DFT results

tetragonal KNaCdSnS4 (I-4) / r2SCAN+rVV10 / B_0: 30 GPa